1. amorphous In-Ga-O with In:Ga = 1:5, O atom (bonded to 4 Ga; 3.61 Å from the defect) at an O vacancy holding two H (charge 0; as two H on metals; the missing O was bonded to 3 Ga; nearest metals Ga at 1.9 Å, Ga at 1.9 Å, Ga at 2.1 Å, Ga at 3.1 Å and Ga at 3.6 Å): LAK on r²SCAN geometries (remark: such values missed their lab check; a learned potential made the glass) ¹⁷O NMR quadrupolar coupling parameter C_Q -3.03 MHz
2. amorphous In-Ga-Zn oxide (In:Ga:Zn = 1:4:1), O atom (bonded to 1 Ga and 2 Zn; 2.91 Å from the defect) at interstitial H (charge +1; as a hydroxyl; nearest metals Ga at 2.3 Å, Zn at 2.3 Å, Ga at 2.4 Å, Ga at 2.5 Å and In at 2.8 Å): LAK on r²SCAN geometries (remark: such values missed their lab check; a learned potential made the glass; the sign means little, as η is near 1) ¹⁷O NMR quadrupolar coupling parameter C_Q -4.53 MHz
3. amorphous Ga-Zn-O with Ga:Zn = 2:1, O atom (bonded to 3 Ga; 3.14 Å from the defect) at an O vacancy (charge +2; the missing O was bonded to 2 Ga and 1 Zn; nearest metals Ga at 2.0 Å, Ga at 2.3 Å, Zn at 2.5 Å, Ga at 3.1 Å and Ga at 3.4 Å): LAK on r²SCAN geometries (remark: such values missed their lab check; a learned potential made the glass; includes a lasting rearrangement of the glass) ¹⁷O NMR quadrupolar coupling parameter C_Q 5.58 MHz
4. a-Ga$_2$O$_3$, O atom (bonded to 3 Ga at 1.83 to 1.91 Å), no defects, quench #8: HSE06 on r²SCAN geometries (remark: such values missed their lab check; a learned potential made the glass) ¹⁷O NMR quadrupolar coupling parameter C_Q 5.96 MHz
5. amorphous phase of In-Ga-Zn-O with 2:1:3 cation stoichiometry, O atom (bonded to 2 In and 2 Zn; 3.91 Å from the defect) at interstitial H (charge +1; as a hydroxyl; nearest metals Ga at 2.5 Å, In at 2.5 Å, Ga at 2.8 Å, Zn at 2.9 Å and In at 2.9 Å): r2SCAN (remark: such values missed their lab check; a learned potential made the glass) ¹⁷O NMR quadrupolar coupling parameter C_Q 2.45 MHz, asymmetry η$_Q$ of the quadrupole coupling tensor 0.73
6. amorphous Ga-Zn-O with Ga:Zn = 1:1, O atom (bonded to 4 Zn; 3.21 Å from the defect) at an O vacancy (charge 0; the missing O was bonded to 1 Ga and 3 Zn; nearest metals Zn at 1.6 Å, Ga at 1.6 Å, Zn at 1.8 Å, Ga at 3.0 Å and Zn at 3.0 Å): HSE06 on r²SCAN geometries (remark: such values missed their lab check; a learned potential made the glass) ¹⁷O NMR quadrupolar coupling parameter C_Q -2.35 MHz
7. amorphous phase of In-Ga-Zn-O with 2:3:1 cation stoichiometry, O atom (bonded to 1 In and 2 Ga; 3.34 Å from the defect) at an O vacancy (charge +2; the missing O was bonded to 2 Ga and 1 Zn; nearest metals Zn at 2.2 Å, In at 2.5 Å, Ga at 2.7 Å, Ga at 3.0 Å and Zn at 3.2 Å): r2SCAN (remark: such values missed their lab check; a learned potential made the glass) ¹⁷O NMR quadrupolar coupling parameter C_Q 4.80 MHz, asymmetry η$_Q$ of the quadrupole coupling tensor 0.52
8. amorphous In-Ga-Zn oxide (In:Ga:Zn = 1:3:6), O atom (bonded to 1 Ga and 3 Zn; 2.71 Å from the defect) at an O vacancy holding one H (charge -1; as H on metal; the missing O was bonded to 1 Ga and 3 Zn; nearest metals Ga at 1.8 Å, Zn at 2.0 Å, Zn at 2.0 Å, Zn at 2.6 Å and In at 3.3 Å): r2SCAN (remark: such values missed their lab check; a learned potential made the glass; it may ionize in a larger cell; metals trap two of the electrons, and in HSE06 such forms are almost never as stable as charge +1) ¹⁷O NMR quadrupolar coupling parameter C_Q -2.03 MHz, asymmetry η$_Q$ of the quadrupole coupling tensor 0.81
9. amorphous In-Ga-Zn oxide (In:Ga:Zn = 1:2:1), O atom (bonded to 2 Ga and 1 Zn; 2.97 Å from the defect) at interstitial H (charge -1; as H on metal; nearest metals In at 1.7 Å, Ga at 1.8 Å, Ga at 2.5 Å, Zn at 3.1 Å and Ga at 3.4 Å): LAK on r²SCAN geometries (remark: such values missed their lab check; a learned potential made the glass; usually not the lowest form at this charge; includes a lasting rearrangement of the glass) ¹⁷O NMR quadrupolar coupling parameter C_Q 6.22 MHz
10. amorphous In-Ga-O with In:Ga = 2:1, O atom (bonded to 3 In and 1 Ga; 3.19 Å from the defect) at an O vacancy (charge 0; the missing O was bonded to 2 In and 1 Ga; nearest metals In at 1.7 Å, Ga at 1.9 Å, In at 2.4 Å, In at 3.4 Å and In at 3.4 Å): HSE06 on r²SCAN geometries (remark: such values missed their lab check; a learned potential made the glass; it may ionize in a larger cell) ¹⁷O NMR quadrupolar coupling parameter C_Q 4.59 MHz
11. amorphous Ga-Zn oxide (Ga:Zn = 5:1), O atom (neighbours Ga at 1.81 Å (which has 4 O), Ga at 1.90 Å (3 O), Zn at 1.96 Å (4 O); 3.1 Å from the defect) at an O vacancy (charge 0; the missing O was bonded to 3 Ga; nearest metals Ga at 1.5 Å, Ga at 1.5 Å, Ga at 2.4 Å, Ga at 2.9 Å and Ga at 3.3 Å): r2SCAN (remark: such values missed their lab check; a learned potential made the glass) ¹⁷O NMR quadrupolar coupling parameter C_Q 5.43 MHz, asymmetry η$_Q$ of the quadrupole coupling tensor 0.38
12. a-InGaZnO$_4$, O atom (bonded to 2 In and 1 Zn; 3.94 Å from the defect) at an O vacancy (charge +2; the missing O was bonded to 4 Zn; nearest metals Zn at 2.3 Å, Zn at 2.4 Å, Zn at 2.4 Å, Zn at 3.3 Å and Zn at 3.4 Å): r2SCAN (remark: such values missed their lab check; a learned potential made the glass) ¹⁷O NMR quadrupolar coupling parameter C_Q 2.46 MHz, asymmetry η$_Q$ of the quadrupole coupling tensor 0.04